DFT results

BaSrZr2O6 (I-42m); SevenNet-l3i5 (machine-learned potential); atomic volume 15 Å³ per atom